Calculated properties

Formula & Symmetry & Method & Incompressibility [GPa] \\
\hline
ordered ZrS$_{1.5}$Se$_{0.5}$ & Pm, No. 6 & rVV10 & 37 \\